| Crystal | Space group | Method | Formation energy [eV per atom] |
|---|---|---|---|
| tetragonal InAu4MgY2 | #123 | r²SCAN | -0.80 |
| orthorhombic NbTi3 | #38 | r²SCAN | 0.07 |
| orthorhombic Sn3IrV12 | #47 | r²SCAN | -0.21 |
| BaPd3P2 | C2/m | r²SCAN | -0.79 |
| monoclinic AgScC2O6 | #15 | r²SCAN | -1.86 |
| rhombohedral AcNaPo2 | #166 | r2SCAN+rVV10 | -1.39 |
| tetragonal C24H24BN | #121 | r2SCAN+rVV10 | -0.02 |
| orthorhombic ordered Ba0.1875Ca0.8125 | #38 | r²SCAN | 0.02 |